Task: estimate the RPA@PBEsol result for FeCo2Zn (Fm-3m) (remark: doubtful: it includes the strain energy of another functional's geometry).
Answer: heat of formation -0.07 eV/atom

Task: estimate the DFT (PBEsol) result for TiRhCoGe (R3m).
Answer: net magnetic moment μ 0.00 Bohr magnetons per atom

Task: estimate the SOGGA11 result for Mg5Y3 (I4/mmm).
Answer: volume per atom 27.9 Å^3/atom

Task: estimate the r2SCAN meta-GGA result for Ti<sub>4</sub>ReCo (Cmmm).
Answer: heat of formation -0.26 eV/atom

Q: What does TASK give for MoTlOCl<sub>4</sub> (C2) (+3% [001] uniaxial strain)?
A: The net magnetic moment μ is 0.14 Bohr magnetons per atom.

Q: What does rVV10 give for CH<sub>7</sub>Al<sub>3</sub>O (P-1)?
A: The lowest zone-centre optic mode frequency (negative when imaginary) is 53.54 cm⁻¹.

Q: What does DFT (PBEsol) give for monoclinic Y2FeCoGe4 (C2, #5) (+2.25% biaxial strain in the (001) plane)?
A: The volume per atom is 17.6 Å^3/atom.

Task: estimate the DFT (PBEsol) result for Ir<sub>2</sub>As<sub>3</sub>N (P2<sub>1</sub>).
Answer: volume per atom 15.6 Å^3/atom